DFT results

Calculations on the reaction Hf(NMe2)4 → C8H23HfN4* + H* (by C-H scission; Hf(NMe2)4 = tetrakis(dimethylamido)hafnium) at a full inhibitor layer of 2,2,6,6-tetramethyl-3,5-heptanedione (enol) (bound by Hthd → C11H19O2* + ½ H2; 1.9 per nm²) on clean (0001) surface of ruthenium (1.57 nm² cell) with r2SCAN+rVV10 (remark: not checked against measurements) yield a transition-state energy (relative to the separated reactants) of 0.69 eV, an activation barrier (from the adsorbed state) of 1.38 eV and a shift of the transition-state energy by the inhibitor (inhibited less uninhibited surface, each at its best site) of 4.27 eV.
Calculations on the reaction [C2H3O2]* + Zr(NMe2)4 → NMe2* + [C2H3O2]Zr(NMe2)3* (Zr(NMe2)4 = tetrakis(dimethylamido)zirconium) at a full inhibitor layer of acetic acid (bound by AcOH + OH* → C2H3O2* + H2O; 4.5 per nm²), less one molecule per cell, on hydroxylated monoclinic ZrO2 (-111) surface with a bridging OH density of 4.5 nm⁻² (1.33 nm² cell) with ωB97M-V//r2SCAN+rVV10 (remark: not checked against measurements; from a constrained structure, not a true saddle; the constraint may raise the top) yield a transition-state energy (relative to the separated reactants) of -0.13 eV and an activation barrier (from the adsorbed state) of 1.10 eV.
With optB88-vdW//r2SCAN+rVV10, we obtain for the reaction [O]* + MoCl5 → Cl* + [O]MoCl4 at a full inhibitor layer of butanoic acid (bound by nPrCOOH → C4H7O* + O* + ½ H2; 4.0 per nm²) on bare W(110) (1.48 nm² cell) (remark: not checked against measurements; an unconfirmed saddle) a transition-state energy (relative to the separated reactants) of -1.28 eV and an activation barrier (from the adsorbed state) of 0.08 eV.
Calculations on the reaction O-H* + Zr(NMe2)4 → O-Zr(NMe2)3* + HNMe2 (Zr(NMe2)4 = tetrakis(dimethylamido)zirconium) on amorphous Al2O3 with 7.2 OH per nm² (1.11 nm² cell) with optB88-vdW//r2SCAN+rVV10 (remark: r2SCAN+rVV10 missed its lab check on barriers; crowded by its periodic images; one patch of a glass that a learned potential made; the slab has a lower form) yield a transition-state energy (relative to the separated reactants) of -2.04 eV.
Calculations on the reaction [CHO2]* + HfCp(NMe2)3 → NMe2* + [CHO2]Hf(C5H5)(NMe2)2 (HfCp(NMe2)3 = (cyclopentadienyl)tris(dimethylamido)hafnium) at a full inhibitor layer of HCOOH (bound by HCOOH + OH* → CHO2* + H2O; 4.1 per nm²), less one molecule per cell, on amorphous SiO2 with 4.1 OH per nm² (1.45 nm² cell) with r2SCAN+rVV10 (remark: not checked against measurements; from a constrained structure, not a true saddle; one patch of a glass that a learned potential made; the slab has a lower form) yield a transition-state energy (relative to the separated reactants) of -0.44 eV and an activation barrier (from the adsorbed state) of 0.62 eV.
With ωB97M-V//r2SCAN+rVV10, we obtain for the reaction MoO2Br* + H2 → MoHOBr(OH)* on β-Si3N4(0001) with 6.0 OH and 6.0 NH per nm², carrying the product of O-H* + MoO2Br2 → O-MoO2Br* + HBr (1.50 nm² cell) (remark: not checked against measurements; the reference surface relaxed to a lower form; the slab has a lower form) a transition-state energy (relative to the separated reactants) of 1.62 eV and a reaction energy (from the separated reactants to the adsorbed products) of 0.11 eV.
Calculations on the reaction Si-C + NH3 → Si-NH2 + H-C of one molecule with one Si-C bond in CH2-bridged OSG (SiCOH) with CH2 at 25% of the bridging sites (modeled as Si32C16O48H32) (at one 1.86 Å bond picked for a low transition state, with the attacked Si bonded to 2 O and 2 C, and the leaving C to 2 H and 2 Si at angles of 105°, 106° and 126° to the bond) with PBE0-D3(BJ) on r2SCAN+rVV10 geometries (remark: barely checked against measurements; the glass is a bond-switching model; probably about 0.2 eV too low, to judge by coupled cluster on molecules) yield a transition-state energy (relative to the free gas and the empty glass) of 1.65 eV and an activation barrier (from the molecule's lowest state beside the bond) of 2.02 eV.
Calculations on the reaction Ru(tmm)(CO)3 → Ru(tmm)(CO)2* + CO (Ru(tmm)(CO)3 = tricarbonyl(trimethylenemethane)ruthenium) at a full inhibitor layer of acetylacetone (enol) (bound by Hacac + OH* → C5H7O2* + H2O; 2.8 per nm²) on Cu2O(100) with 5.6 bridging OH per nm² (a model of copper's native oxide) (1.43 nm² cell) with optB88-vdW//r2SCAN+rVV10 (remark: not checked against measurements; a higher saddle may lie on the way; from a constrained structure, not a true saddle; the constraint may raise the top) yield a transition-state energy (relative to the separated reactants) of 2.63 eV, an activation barrier (from the adsorbed state) of 3.19 eV and a shift of the transition-state energy by the inhibitor (inhibited less uninhibited surface, each at its best site) of 1.97 eV.
With rev-vdW-DF2 on r2SCAN+rVV10 geometries, we obtain for the reaction Si-F + HBr → Si-Br + HF of one molecule with one Si-F bond in Si36F8O68 model of FSG (SiOF) containing 7 atom % F (at one 1.57 Å bond picked as typical, with the attacked Si bonded to 1 F and 3 O, and the leaving F to 1 Si) (remark: barely checked against measurements; the glass is a bond-switching model; probably about 0.2 eV too low, to judge by coupled cluster on molecules) a transition-state energy (relative to the free gas and the empty glass) of 1.60 eV and an activation barrier (from the molecule's lowest state beside the bond) of 1.96 eV.
Calculations on the reaction [C2H5O]* + MoCl5 → Cl* + [C2H5O]MoCl4 at a full inhibitor layer of ethanol (bound by EtOH + OH* → C2H5O* + H2O; 5.9 per nm²) on a-HfO2 with a surface OH coverage of 6.7 per nm² (1.19 nm² cell) with rev-vdW-DF2//r2SCAN+rVV10 (remark: not checked against measurements; an unconfirmed saddle; one patch of a glass that a learned potential made) yield a transition-state energy (relative to the separated reactants) of 0.56 eV and an activation barrier (from the adsorbed state) of 1.19 eV.
With r2SCAN+rVV10, we obtain for the reaction [C6H5S]* + Ru(EtCp)2 → EtCp* + [C6H5S]Ru(EtCp) (Ru(EtCp)2 = bis(ethylcyclopentadienyl)ruthenium) at a full inhibitor layer of benzenethiol (bound by PhSH → C6H5S* + ½ H2; 2.8 per nm²), less one molecule per cell, on bare TiN(100) (1.78 nm² cell) (remark: not checked against measurements; a lower path may exist; from a constrained structure, not a true saddle) a transition-state energy (relative to the separated reactants) of 2.29 eV.
With r2SCAN on r2SCAN+rVV10 geometries, we obtain for the reaction Al-O + H2O → Al-OH + H-O of one molecule with one Al-O bond in amorphous phase of HfAl2O5 (at one 1.71 Å bond picked for a low transition state, with the attacked Al bonded to 4 O, and the leaving O to 2 Al and 1 Hf at angles of 123° and 128° to the bond) (remark: barely checked against measurements; a learned potential made the glass; other bonds change too; probably about 0.2 eV too low, to judge by coupled cluster on molecules; the search is unsure in glasses with a metal; the attacked bond doesn't fully break) a transition-state energy (relative to the free gas and the empty glass) of 0.32 eV and an activation barrier (from the molecule's lowest state beside the bond) of 0.52 eV.
Calculations on the reaction O-[C6H11]* + MoCl5 → O-MoCl4* + [C6H11]Cl at a full inhibitor layer of 3-hexyne (bound by hexyne + H* → C6H11*; 2.7 per nm²) on a-TiO2 with a surface OH coverage of 4.1 per nm² (1.46 nm² cell) with rev-vdW-DF2//r2SCAN+rVV10 (remark: not checked against measurements; an unconfirmed saddle; one patch of a glass that a learned potential made) yield a transition-state energy (relative to the separated reactants) of 0.52 eV and an activation barrier (from the adsorbed state) of 1.18 eV.
With rev-vdW-DF2//r2SCAN+rVV10, we obtain for the reaction [C4H7O]* + Ru(tmm)(CO)3 → [C4H7O]Ru(tmm)(CO)2* + CO (Ru(tmm)(CO)3 = tricarbonyl(trimethylenemethane)ruthenium) at a full inhibitor layer of butanal (bound by butanal → C4H7O* + H*; 3.8 per nm²), less one molecule per cell, on bare TiSi2(001) in the C54 phase (1.57 nm² cell) (remark: not checked against measurements; a spectator ligand has slipped on or left its metal; the slab has a lower form) a transition-state energy (relative to the separated reactants) of 1.05 eV, an activation barrier (from the adsorbed state) of 1.65 eV and a reaction energy (from the separated reactants to the adsorbed products) of 1.01 eV.
With r2SCAN+rVV10, we obtain for the reaction Hf(NMe2)4 → C8H23HfN4* + H* (by C-H scission; Hf(NMe2)4 = tetrakis(dimethylamido)hafnium) at a full inhibitor layer of aniline (bound by aniline → aniline*; 1.8 per nm²) on clean (111) surface of platinum (1.67 nm² cell) (remark: not checked against measurements) a transition-state energy (relative to the separated reactants) of -0.27 eV, an activation barrier (from the adsorbed state) of 0.99 eV, a shift of the transition-state energy by the inhibitor (inhibited less uninhibited surface, each at its best site) of 3.25 eV and a reaction energy (from the separated reactants to the adsorbed products) of -1.02 eV.
Calculations on the reaction Ru(EtCp)2 → C14H17Ru* + H* (by C-H scission; Ru(EtCp)2 = bis(ethylcyclopentadienyl)ruthenium) at a full inhibitor layer of butanethiol (bound by BuSH + OH* → C4H9S* + H2O; 5.7 per nm²) on native cobalt oxide, modelled as wurtzite CoO(0001) with 5.7 bridging OH/nm² (1.40 nm² cell) with HSE06-D3(BJ)//r2SCAN+rVV10 (remark: not checked against measurements; from a constrained structure, not a true saddle) yield a transition-state energy (relative to the separated reactants) of 6.33 eV, an activation barrier (from the adsorbed state) of 6.80 eV and a shift of the transition-state energy by the inhibitor (inhibited less uninhibited surface, each at its best site) of 6.18 eV.